Calculations on IrO(CH$_2$CHCH$_2$)/Ir(100) with rev-vdW-DF2 (remark: this method missed its lab check) yield an E$_f$ (vs. Ir(s), CH$_4$(g), H$_2$O(g), H$_2$(g)) of 2.50 eV.
Calculations on CH2CHCH2 adsorbed on Si-terminated NiSi2(111) precovered with 2.6 Si per nm² (1.15 nm² cell) with r2SCAN+rVV10//rev-vdW-DF2 (remark: the same calculation in rev-vdW-DF2 missed its lab check on clean surfaces) yield an energy of formation from CH$_4$(g) and H$_2$(g) of 2.41 eV and a ΔE$_{ads}$ relative to the clean surface (positive = weaker adsorption) of -0.01 eV.
With DFT (r2SCAN), we obtain for an O vacancy near the interface of HfO2 on In-terminated InP(001) (3.3 Å into the amorphous HfO2 from interface 1, the upper cation-terminated (001) face of InP against HfO2, at a site bonded to 4 Hf, Fermi level at the VBM of InP, against O2 molecules) (remark: one site in one model; not converged with the cell's size; a lower structure may be missing; not checked against measurements) a formation energy, charge state +2 of 0.29 eV.
With DFT (r2SCAN), we obtain for substitutional Cl on the O site in amorphous Ga-Zn-O (Ga:Zn = 1:1) (site mean, E$_F$ set to the CBM, μ values = ½E(Cl$_2$) and ½E(O$_2$)) (remark: a learned potential made the glass; not checked against measurements) a formation energy of the defect in the +1 charge state of 1.92 eV.